Simulation summary

MoSSe, two-dimensional structure
functional: PET-OMat-S (machine-learned potential)
average in-plane Young's modulus of the sheet: 104.9 N/m

SnSe (stannous selenide), two-dimensional structure
functional: PET-OMAD-S (machine-learned potential)
average in-plane Young's modulus of the sheet: 24.00 N/m

Sb2Te3 (diantimony tritelluride), two-dimensional structure
functional: PET-MAD-S 1.6 (machine-learned potential)
average in-plane Young's modulus of the sheet: 44.36 N/m

WTe2 (tungsten(IV) telluride), two-dimensional structure
functional: r2SCAN+rVV10
average in-plane Young's modulus of the sheet: 95.27 N/m

GeSSe, two-dimensional structure
functional: MACE-MPA-0 (machine-learned potential)
average in-plane Young's modulus of the sheet: 54.73 N/m

MoTe2 (molybdenum(IV) telluride), two-dimensional structure
functional: RPBE
average in-plane Young's modulus of the sheet: 70.47 N/m

GaCl3 (gallium chloride), two-dimensional structure
functional: SevenNet-0 (machine-learned potential)
average in-plane Young's modulus of the sheet: 23.99 N/m

Sb2SeTe2, sheet
functional: BLYP
average in-plane Young's modulus of the sheet: 58.08 N/m

GeI2 (germanium(II) iodide), two-dimensional structure
functional: DFT (PBE)
average in-plane Young's modulus of the sheet: 23.55 N/m

W2Se3S, sheet
functional: r2SCAN meta-GGA
average in-plane Young's modulus of the sheet: 129.7 N/m

SnS2 (stannic sulfide), two-dimensional structure
functional: DFT (PBE)
average in-plane Young's modulus of the sheet: 65.27 N/m

ScAsSe2Te, two-dimensional structure
functional: DFT (PBEsol)
remark: doubtful: differences from other cells or methods may come from unequal k-meshes, smearings or other settings
average in-plane Young's modulus of the sheet: 75.12 N/m

ordered In0.5Ga0.5Te, two-dimensional structure
functional: PBE+D3
average in-plane Young's modulus of the sheet: 48.40 N/m

BSb (boron antimonide), two-dimensional structure
functional: RPBE
average in-plane Young's modulus of the sheet: 85.70 N/m

MoSe2 (molybdenum(IV) selenide), two-dimensional structure
functional: r2SCAN meta-GGA
average in-plane Young's modulus of the sheet: 109.6 N/m

ordered InSe0.5S0.5, two-dimensional structure
functional: PBE+D3
average in-plane Young's modulus of the sheet: 50.76 N/m